Formula  Space group  Case  Theory  Remark  Theoretical band gap [eV]  experiment
Bi2Se3  Pnma  -4.5% biaxial strain in the (010) plane, other dimensions held  HSEsol  -  1.0  unstrained Bi2Se3 (tetradymite, R-3m): band gap 0.27 eV (298 K)
tetragonal CuNaB₂Te₄  I422, #97  at a pressure of 2 GPa  GGA-PBEsol  -  0.0  -
SnTiMoSe6  P3m1  -  DFT-LDA  -  0.0  -
In2Ga2SSe3  P3m1  +2% biaxial strain in the (0001) plane  PBE0@PBE  doubtful: the step to a band edge, which was taken from another method's bands, may not hold here  0.8  -
Pb2MnHgO4  P4/mmm  -  GGA-PBE  -  0.3  -
hexagonal CoNbB  P6̄2m, #189  -  GGA-PBE  -  0.0  -
LiAuO  Fddd  -0.75% uniaxial strain along [100]  GGA-PBE  -  0.7  -
monoclinic In₄Te₂SeS  Cm, #8  -  HSE06@PBE  -  0.8  -